Simulation summary

Compound  Symmetry  Case  Functional  Remark  Result
hexagonal Ru  P6_3/mmc  C-H interstitial pair, 96-site supercell, 2.39 Å apart, sharing 3 host neighbours, C beside 6 Ru, H beside 6 Ru  r2SCAN meta-GGA  not checked against measurements  binding energy (positive for attraction) -0.122 eV
cubic Cu  Fm-3m  complex of two tantalum atoms replacing two copper atoms, 108-site supercell, 2.68 Å apart, on lattice sites 2.53 Å apart, sharing 4 host neighbours  r2SCAN meta-GGA  this method missed its lab check on indium's pairs in Cu and Ag; the interaction reaches far, so further shells and periodic images may matter  binding energy (positive for attraction) 0.222 eV
cubic Mo  Im-3m  substitutional-interstitial W-N pair (W on the Mo site), 108-site supercell, 3.55 Å apart, sharing 2 host neighbours, N beside 6 Mo  PBEsol on rescaled r2SCAN geometries  not checked against measurements  binding energy (positive for attraction) -0.010 eV
one H atom on free-standing graphene with a divacancy rebuilt as three pentagons and three heptagons  -  -  HSE06-D3(BJ) on r2SCAN+rVV10 geometries  barely checked against measurements  atomic binding energy at the strongest binding site (free-atom reference, exothermic positive) 2.76 eV; E(adsorbed) − E(sheet) − ½E(H2), deepest site -0.51 eV; ΔE vs a pristine-sheet adatom (deepest site) -1.99 eV